Within HSE06 ΔSCF on r²SCAN geometries, Zr on Hf's site next to a vacancy of O in monoclinic HfO2 [P21/c] (charge 0, on the O site with 4 Hf at 2.14 to 2.25 Å, atom: Hf with 6 O at 2.05 to 2.21 Å, 2.1 Å from the defect) (remark: such values missed their lab check, which had only other elements; the frozen core may make Hf's shifts 10 to 20% too large) is found to have an E_B(Hf 4f) − E_B(Hf 4f, perfect crystal) of -0.53 eV.
Within r²SCAN ΔSCF on HSE06 geometries, a Hf atom (bonded to 5 O at 1.97 to 2.46 Å and 1 N at 2.05 Å; bonded to the added N; 0.9 Å into the amorphous HfO2 from the interface) at an O vacancy with added NH (charge +4; 1.3 Å into the amorphous In2O3 from the interface) in a stack of amorphous In2O3 with an amorphous HfO2 overlayer (remark: atoms' shifts narrowly missed their lab check; one small model of the interface; includes a wider rearrangement of the stack; atoms move off their sites; the passivant doesn't stay bonded at the defect; the frozen core made Hf's shifts 21% too large in test molecules) is found to have a Hf 4f chemical shift from the average binding energy in the bulk-like region of the amorphous HfO2 in the absence of the defect of 0.30 eV.
A Hf atom (bonded to 1 H at 1.93 Å and 6 O at 1.96 to 2.42 Å; bonded to the added H; 1.4 Å into the amorphous HfO2 from the interface) at interstitial H (charge -1; 3.0 Å into the amorphous HfO2 from the interface) in a stack of amorphous SiO2 with an amorphous HfO2 overlayer was studied in PBEsol ΔSCF on HSE06 geometries (remark: atoms' shifts narrowly missed their lab check; one small model of the interface; the frozen core made Hf's shifts 21% too large in test molecules), where its Hf 4f chemical shift from the average binding energy in the bulk-like region of the amorphous HfO2 in the absence of the defect equals -0.33 eV, its Hf 4f binding energy shift due to initial-state effects, relative to the line averaged over the interior of the amorphous HfO2 before the defect is introduced equals -0.37 eV and its total minus initial-state Hf 4f BE shift, both measured from the mean line inside the amorphous HfO2 with the defect absent equals 0.04 eV.
Within r²SCAN ΔSCF on HSE06 geometries, a Hf atom (bonded to 8 O at 2.03 to 2.78 Å; 3.4 Å into the amorphous HfO2 from the interface) in a stack of HfO2 on indium-terminated (001) InP (remark: atoms' shifts narrowly missed their lab check; one small model of the interface; the frozen core made Hf's shifts 21% too large in test molecules) is found to have a Hf 4f core-electron binding energy shift (ΔCEBE), with the a-HfO2 interior average set to zero of -0.04 eV.
Within r²SCAN ΔSCF on HSE06 geometries, a Hf atom (bonded to 6 O at 1.99 to 2.71 Å; 2.2 Å from the defect's centre; 0.7 Å into the amorphous HfO2 from the interface) at an O vacancy (charge +2; 0.3 Å into the amorphous Al2O3 from the interface) in a stack of amorphous Al2O3 with an amorphous HfO2 overlayer (remark: atoms' shifts narrowly missed their lab check; one small model of the interface; includes a wider rearrangement of the stack; atoms move off their sites; the defect has rebonded away from its first site; the frozen core made Hf's shifts 21% too large in test molecules; not converged with the cell's size) is found to have an E_B(Hf 4f, with defect) − E_B(Hf 4f, same atom without defect) of 0.70 eV.
Within PBEsol ΔSCF on r²SCAN geometries, a Hf atom (bonded to 5 O at 1.95 to 2.41 Å and 1 N at 2.19 Å; 3.2 Å from the defect's centre; 2.3 Å into the monoclinic HfO2(010) from the electrode's outer plane) at an O vacancy (4.2 Å into the monoclinic HfO2(010) from the electrode's outer plane) in a stack of TiN(001)/HfO2(010)/TiN(001) heterostructure with HfO2 in the monoclinic phase (remark: atoms' shifts narrowly missed their lab check; one small model of the interface; the stack has a lower, rebuilt form; atoms move off their sites; without the defect, a final state screened by an electron from the metal, up to 1 eV under the poorly screened one; a final state screened by an electron from the metal, up to 1 eV under the poorly screened one; the frozen core made Hf's shifts 21% too large in test molecules) is found to have an E_B(Hf 4f, with defect) − E_B(Hf 4f, same atom without defect) of -0.13 eV, an initial-state contribution to the Hf 4f core-level shift relative to the same atom without the defect of 0.21 eV and a final-state term of ΔE_B(Hf 4f) relative to the same atom in the defect-free model of -0.34 eV.
A Hf atom (bonded to 7 O at 2.05 to 2.37 Å; 1.4 Å into the amorphous HfO2 from the interface) in a stack of amorphous HfO2 on amorphous In3GaZn2O8 was studied in PBEsol ΔSCF on HSE06 geometries (remark: atoms' shifts narrowly missed their lab check; one small model of the interface; the frozen core made Hf's shifts 21% too large in test molecules), where its Hf 4f core-electron binding energy shift (ΔCEBE), with the a-HfO2 interior average set to zero equals 0.17 eV, its Hf 4f BE shift due to initial-state effects, relative to the average BE inside the a-HfO2 layer equals 0.17 eV and its screening contribution to the Hf 4f binding energy shift relative to the average in the amorphous HfO2 interior equals 0.00 eV.
A Hf atom (bonded to 6 O at 1.93 to 2.31 Å; 2.0 Å from the defect's centre; 1.4 Å into the orthorhombic Hf0.5Zr0.5O2 from the interface) at an O vacancy (charge 0; 1.8 Å into the orthorhombic Hf0.5Zr0.5O2 from the interface) in a stack of orthorhombic Hf0.5Zr0.5O2(100) film on an amorphous SiO2 substrate was studied in HSE06 ΔSCF (remark: atoms' shifts narrowly missed their lab check; one small model of the interface; the alloy is an ordered stand-in; the frozen core made Hf's shifts 21% too large in test molecules), where its core-level Hf 4f binding-energy shift (relative to the mean line inside the orthorhombic Hf0.5Zr0.5O2 without the defect) equals -0.69 eV.